Computed values

Crystal & System & Functional & Remark & log10(equilibrium coverage) of the molecularly adsorbed species at 250 °C, as a fraction of sites and with reactions neglected \\
\hline
amorphous HfO$_2$ with 6.7 OH per 100 Å² of surface & HfCl4 adsorbed on a full inhibitor layer of CF3C2H4SH (bound by CF3C2H4SH + OH* → C3H4SF3* + H2O; 3.3 per nm²), less one molecule per cell,, 1.19 nm² periodic slab, gas held at 10 Pa & transition-state theory on ωB97M-V//r2SCAN+rVV10 & not checked against measurements; one patch of a glass that a learned potential made; with estimated vibrations & 0.0 \\